Calculated properties

According to PBEsol, Sn₄PdCo₂ (space group R3̄m, #166) (+0.75% biaxial strain parallel to (0001)) has an average volume per atom of 18.6 Å³ per atom.
According to PBEsol, InCsSe₂ (space group C2/c, #15) has an average volume per atom of 36.6 Å³ per atom.
At the r2SCAN+SOC level, Hf₄CN₃ (space group P3̄m1, #164) shows an average volume per atom of 11.8 Å³ per atom.
At the PBEsol level, FeGa2Si (space group P63/mmc) shows an average volume per atom of 13.4 Å³ per atom.
At the LDA level, TiCu4ZnAl2 (space group P4/mmm) shows an average volume per atom of 12.6 Å³ per atom.
At the HSE06 level, Y2AsO2 (space group I4/mmm) shows an average volume per atom of 18.2 Å³ per atom.
According to PBEsol, Zr₂O (space group P3̄m1, #164) has an average volume per atom of 15.7 Å³ per atom.
According to r2SCAN, KRb₂CsS₂ (space group P4̄m2, #115) (uniaxial strain ∥ [100]: +2.4%) has an average volume per atom of 39.7 Å³ per atom.